{"compound": "D019 Ti3In", "space_group": "P63/mmc", "system": "Pt substituting for In, 1 in 6", "method": "r2SCAN+rVV10", "density of electronic states g(E) within roughly 0.4 eV on either side of the Fermi level [states/eV per atom]": 1.197}
{"compound": "SnGe2", "space_group": "Cm", "system": "In substituting for Sn (next to 1 Ge and 3 Sn), 1 in 12", "method": "DFT-r2SCAN", "lattice parameter along the a axis [Å]": 15.82, "lattice parameter b [Å]": 4.151, "unit-cell parameter c [Å]": 10.11, "mean distance between the dopant and its 4 nearest neighbours [Å]": 2.709, "relative variation of the volume per atom [%]": -0.320}
{"compound": "aluminium antimonide", "space_group": "P42/mnm, tetragonal", "system": "neutral He interstitial, 32-atom cell, Al-rich growth conditions", "method": "DFT-HSE06", "remark": "doubtful: it includes the strain energy of another functional's geometry", "E_form [eV]": 0.42}
{"compound": "Sr2SiF8", "space_group": "C2/m, monoclinic", "method": "DFT-PBEsol", "lowest Γ-point phonon frequency excluding acoustic modes (imaginary reported as negative) [cm-1]": 78.79}
{"compound": "KCrC4H4O10", "space_group": "C2/m", "method": "DFT (LDA)", "remark": "doubtful: the moment doesn't fit the electron count, so bands are partly filled on this k-mesh", "maximum site-projected spin moment [μ_B]": 0.435}
{"compound": "Sn2CuAg8", "space_group": "C2/m, monoclinic", "method": "DFT-HSE06", "volume [Å3/atom]": 18.1}
{"compound": "CdAg2GeSe3Te (010)", "space_group": "Cm, monoclinic", "system": "slab thickness = 12.6 Å", "method": "DFT-HSE06", "mean nearest-neighbour (NN) spacing [Å]": 2.493, "height difference between the highest and lowest nuclei in the film [Å]": 12.43, "smallest interatomic separation [Å]": 2.299}
{"compound": "RbNa2As", "space_group": "Pmmn", "method": "DFT-PBEsol", "volume [Å3/atom]": 31.2}
{"compound": "Al2Pd4YCa", "space_group": "P-6m2, hexagonal", "method": "DFT-PBEsol", "compression modulus [GPa]": 86}
{"compound": "Ti2CrN3", "space_group": "C2/m", "method": "PBEsol+DMFT", "long-time d-shell moment in the paramagnet (maximum over sites) [μ_B]": 1.669, "largest instantaneous d-shell magnetic moment [μ_B]": 2.325}
{"compound": "LaInZnSe3", "space_group": "P21/m", "method": "mBJ", "effective mass of electrons [m₀]": 0.58}
{"compound": "YbCs2Cl4", "space_group": "I4/mmm, tetragonal", "method": "DFT-PBEsol", "volume [Å3/atom]": 33.7}
{"compound": "Au2Cu3InSn6", "space_group": "Cm", "method": "DFT-r2SCAN", "density of electronic states g(E) within roughly 0.4 eV on either side of the Fermi level [states/eV per atom]": 0.340}
{"compound": "ordered Sr2Si0.25Ge0.75O4", "space_group": "P1, triclinic", "method": "SevenNet-0+D3(BJ) (machine-learned potential)", "compression modulus [GPa]": 83}
{"compound": "β-Y2Si2O7", "space_group": "C2/m", "system": "Mn substituting for Si, 1 in 6", "method": "DFT-PBEsol", "M_tot per cell [μ_B]": 3, "maximum site-projected spin moment [μ_B]": 2.236}
{"compound": "Sn2WNb5", "space_group": "P-4m2, tetragonal", "method": "PBEsol+DMFT", "long-time d-shell moment in the paramagnet (maximum over sites) [μ_B]": 0.122, "largest instantaneous d-shell magnetic moment [μ_B]": 1.738, "mass enhancement m*/m": 1.103}
{"compound": "MoTiW2Si4", "space_group": "Pmm2, orthorhombic", "system": "In substitutional on Si (next to 4 Mo, 6 Si and 2 W), substitution level 1/16", "method": "DFT-r2SCAN", "lattice parameter along the a axis [Å]": 3.142, "lattice parameter b [Å]": 7.540, "mean distance between the dopant and its 12 nearest neighbours [Å]": 2.877, "relative variation of the volume per atom [%]": 0.890}
{"compound": "ordered Ga0.5Al0.5As0.5Sb0.5 (010)", "space_group": "Cm, monoclinic", "system": "slab thickness = 10.6 Å", "method": "DFT-HSE06", "remark": "doubtful", "density of electronic states g(E) within roughly 0.2 eV on either side of the Fermi level [states/eV per atom]": 0.262}
{"compound": "TaBSe", "space_group": "R-3m, rhombohedral", "system": "neutral Ta self-interstitial, supercell size: 24 atoms, reference: pure elements", "method": "HSE06+D3(BJ)", "remark": "doubtful: it includes the strain energy of another functional's geometry", "E_form [eV]": 3.44}
{"compound": "C14 Co2Ta", "space_group": "P63/mmc, hexagonal", "system": "Ga substitutional on Co (site 2 of 2), x_Ga = 4.17%", "method": "DFT-r2SCAN", "lattice parameter along the a axis [Å]": 4.787, "unit-cell parameter c [Å]": 7.827, "mean distance between the dopant and its 6 nearest neighbours [Å]": 2.435, "relative variation of the volume per atom [%]": 1.021}
{"compound": "Cu2Pd (001)", "space_group": "I4/mmm, tetragonal", "system": "slab thickness = 8.9 Å", "method": "DFT (LDA)", "remark": "doubtful: it includes the strain energy of another functional's geometry", "surface energy γ [J m⁻²]": 2.10}
{"compound": "Al3AuCa3Ge2", "space_group": "P31m, trigonal", "system": "neutral Ge antisite on the Al site, 27-atom supercell", "method": "DFT-PBEsol", "density of electronic states g(E) within roughly 0.4 eV on either side of the Fermi level [states/eV per atom]": 0.252}
{"compound": "NiRhYB2C", "space_group": "I-4m2, tetragonal", "system": "neutral Rh antisite on the Ni site, supercell size: 30 atoms, reference: pure elements", "method": "DFT-r2SCAN", "E_form [eV]": -0.01}
{"compound": "Ti3SiN2", "space_group": "P63/mmc, hexagonal", "system": "neutral Ti vacancy (3-fold site), supercell size: 48 atoms, reference: pure elements", "method": "r2SCAN+rVV10", "E_form [eV]": 3.07}
{"compound": "InGa6AsSb6", "space_group": "P1", "system": "neutral As interstitial, 42-atom cell", "method": "DFT-HSE06", "calculated widest band gap in the vicinity of the Fermi level [eV]": 0.348, "calculated HOMO-LUMO gap [eV]": 0.000}
{"compound": "AlIn4Mg3Ba2", "space_group": "P-4m2, tetragonal", "system": "Pb substitutional on In (site 3 of 3), substitution level 1/16", "method": "optPBE-vdW", "density of electronic states g(E) within roughly 0.4 eV on either side of the Fermi level [states/eV per atom]": 0.439}
{"compound": "Zn4Au5Ge (110)", "space_group": "P4/mmm, tetragonal", "system": "slab thickness = 4.5 Å", "method": "DFT-r2SCAN", "surface energy γ [J m⁻²]": 0.62}
{"compound": "La3GaO", "space_group": "Pm-3m", "system": "Cl substituting for O, 1 in 8", "method": "DFT-r2SCAN", "remark": "doubtful", "substitutional energy [eV]": 4.27}
{"compound": "ZnCo3", "space_group": "P-6m2, hexagonal", "method": "DFT-r2SCAN", "lattice parameter along the a axis [Å]": 2.528, "unit-cell parameter c [Å]": 8.195, "mass density [g cm⁻³]": 8.866, "mean nearest-neighbour (NN) spacing [Å]": 2.463, "smallest interatomic separation [Å]": 2.442}
{"compound": "SnScO2", "space_group": "R-3m, rhombohedral", "system": "neutral Sn self-interstitial, supercell size: 28 atoms, reference: pure elements", "method": "DFT-HSE06", "remark": "doubtful: it includes the strain energy of another functional's geometry", "E_form [eV]": 3.70}
{"compound": "Cu3YSe3", "space_group": "R-3, rhombohedral", "system": "Mg substitutional on Cu, substitution level 1/12", "method": "DD-r2SCANH", "remark": "doubtful", "calculated widest band gap in the vicinity of the Fermi level [eV]": 1.709, "M_tot per cell [μ_B]": 0.250, "maximum site-projected spin moment [μ_B]": 0.048, "experimental value": "undoped Cu3YSe3 (trigonal, P-3): band gap 0.88 eV (thermal gap from conductivity)"}
{"compound": "Al2GaTe3", "space_group": "C2/m, monoclinic", "system": "isolated sheet, 2L", "method": "r2SCAN+D3(BJ)", "IP [eV]": 5.15}